Calculated properties

bare β-Si3N4(10-10), N atom (bonded to 2 C and Hf, and to Si of the surface; one of 2 alike) of intact adsorbed Hf(NMe2)4, coverage 0.76 per nm² / r2SCAN ΔSCF on r2SCAN+rVV10 geometries (remark: not checked against measurements; at best metastable, as a reacted form is lower; a bond of the surface opens) / N 1s XPS chemical shift vs. N bonded to 2 C and one Hf in gaseous tetrakis(dimethylamido)hafnium: 3.07 eV / initial-state contribution to the N 1s core-level shift relative to N bonded to 2 C and Hf in gas-phase Hf(NMe2)4: 4.00 eV / final-state relaxation part of the N 1s chemical shift relative to N bonded to 2 C and one Hf in an isolated Hf(NMe2)4 molecule: -0.93 eV
WCl5 adsorbed on Si-terminated tetragonal WSi2(112) precovered with 3.2 N(CH3)2 per nm², 1.24 nm² cell / rev-vdW-DF2 / nearest surface Si distance from adsorbate W: 2.55 Å / nearest surface Si distance from adsorbate Cl: 2.21 Å / r_max(W–Cl), adsorbate-internal bonds: 2.68 Å
uncovered (110) surface of TiO2 with the rutile structure, ordered monolayer of the amine C12H27N (R-NH2 → RNH2*, R = dodecyl), 3.49 molecules/nm², 2 per cell / optB88-vdW on rev-vdW-DF2 geometries (remark: this kind of calculation missed its lab check; sensitive to the slab's thickness; such changes were mostly too negative) / work function shift ΔΦ on coating (vacuum-level step, excluding band bending): -2.14 eV
gas-phase silylation MoHCp(CO)3 + Si2H6 → Mo(SiH3)Cp(CO)3 + SiH4 / transition-state theory with Eckart tunneling on r2SCAN-D4//ωB97X-D3(BJ) (remark: not checked against measurements) / decadic logarithm of the reaction rate constant in cm³ per molecule per second at 100 °C in the high-pressure limit: -51.1 / decadic logarithm of the reaction rate constant in cm³ per molecule per second at 200 °C in the high-pressure limit: -43.5 / decadic logarithm of the reaction rate constant in cm³ per molecule per second at 300 °C in the high-pressure limit: -38.5 / decadic logarithm of the reaction rate constant in cm³ per molecule per second at 400 °C in the high-pressure limit: -34.9
substitutional fluorine impurity (F_O) in an amorphous oxide of In and Ga in the atomic ratio 1:2, on a threefold-coordinated O site with Ga neighbors at 1.88, 1.91 and 1.95 Å in the pristine host / DFT-HSE06 (remark: a learned potential made the glass; not checked against measurements; one site in one model) / Fermi level, counted upwards from the conduction band minimum, at which the ion takes two electrons and parts into a neutral O vacancy and a distant ion (charge +1): 0.72 eV
aqueous oxidation of the Si-B bond of Si(OH)3-BH3⁻ (a cluster model of boron-doped silicon) by HO2⁻, extra explicit H2O: 3, etchant: 1 mol/L, mechanism: one-step oxidation / ωB97M-V/C-PCM//B3LYP-D4 (remark: this method missed its lab check; continuum solvation is poor at so high a charge) / ΔG‡ at 25 °C (maximum rise in G from the reactants or any prior minimum): 87.9 kJ mol⁻¹ / common logarithm of the transition-state theory (TST) rate per bond per second in 1 molar etchant at 25 °C: -2.6
the reaction MoI* + H* → Mo* + HI* on Si-terminated Mo5Si3(110) / rev-vdW-DF2 (remark: this method missed its lab check; the path's real top is probably higher; only an estimate, as no saddle converged) / activation energy relative to the separately adsorbed reactants: 2.81 eV
SiO2 on (001) silicon under 1.5% in-plane biaxial compression, Si atom (bonded to 4 O at 1.53 to 1.68 Å; 1.5 Å from the defect's centre; 4.0 Å into the amorphous SiO2 from the interface) at an O dangling bond (backed by one Si) (charge -1; 5.4 Å into the amorphous SiO2 from the interface) in a stack / PBEsol ΔSCF on HSE06 geometries (remark: atoms' shifts narrowly missed their lab check; one small model of the interface; the frozen core made Si's shifts 12% too large in test molecules) / Si 2p BE shift vs. the same atom without the defect: -2.61 eV / initial-state part of the defect-induced Si 2p BE shift (same atom, with vs. without the defect): -2.52 eV / contribution of final-state screening to the silicon 2p XPS shift compared with the same atom without the defect: -0.09 eV
Ir(MeCp)(chd) adsorbed on Ir(211) precovered with 7.7 O per nm², 1.82 nm² cell, chd: 1,3-cyclohexadiene / r2SCAN+rVV10//rev-vdW-DF2 (remark: the same calculation in rev-vdW-DF2 missed its lab check on clean surfaces; an adsorbate's ring lies on the surface, and has nearly left its metal; an adsorbed state may be short-lived) / energy of adsorption (negative = exothermic): -3.01 eV
Ga-Zn-O in the amorphous phase (Ga:Zn at. ratio 2:1), Ga atom (bonded to 4 O; to 5 O without the defect; 2.59 Å from the defect) at an O vacancy (charge +2; the missing O was bonded to 3 Ga; nearest metals Ga at 2.1 Å, Ga at 2.1 Å, Ga at 2.6 Å, Ga at 2.8 Å and Zn at 2.9 Å) / DFT-r2SCAN (remark: not checked against measurements; a learned potential made the glass; without the cell's charged background, about 0.2 eV higher per unit of positive charge; with the core hole its sign may differ) / initial-state gallium 1s core-electron binding energy minus its mean value in the film without defects: 0.15 eV / defect-induced initial-state shift in the Ga 1s binding energy of the same atom: 0.33 eV
cubic BAs, interstitial Mn diffusion, path: the lowest for long-range travel, charge +1 / DFT-PBEsol (remark: not checked against measurements) / Em: 1.72 eV / activation volume for migration (positive when the barrier increases with pressure): 5.9 Å³ / rate of change of the diffusion barrier with equibiaxial tensile strain in the (001) plane, lowest value over orientations: -83 meV/% / biaxial strain sensitivity of the activation energy for migration, (001) plane, tension positive, signed maximum over orientations: -73 meV/% / smallest signed change in migration barrier per unit tensile strain over all orientations, uniaxial stress along [110]: -100 meV/% / highest change in migration barrier per unit tensile strain over all orientations, uniaxial stress along [110]: 27 meV/%
saddle point for the gas-phase ReF6 + CH3OH → Re(CH3O)F5 + HF protonolysis reaction, on the doublet surface / ωB97X-D3(BJ) / breaking rhenium–fluorine bond distance: 2.20 Å / Mayer bond order (MBO) of the Re–F bond being broken: 0.45 / breaking hydrogen–oxygen bond distance: 1.28 Å / Mayer bond order (MBO) of the H–O bond being broken: 0.34 / forming Re–O bond length: 1.98 Å / forming-bond Re-O Mayer BO: 0.84